Simulation summary

formula, symmetry, system, functional, result
KRhF6, R-3, at 5 GPa, HSE06, cell volume per atom 12.9 Å^3/atom
cubic ZrNiCuAl, F-43m, -, TPSS, electronic DOS in a window of about ±0.2 eV centered on the Fermi energy 0.438 states/eV per atom; average electron speed at the Fermi level 3.739 10⁵ m/s
LiCuGa2Se2S2, C2, -, PET-OMat-S (machine-learned potential), isotropic aggregate VS 2.537 km/s; Debye temperature derived from elastic moduli 304.3 K
orthorhombic TaWAl, Fmm2, -, SOGGA, cell volume per atom 16.1 Å^3/atom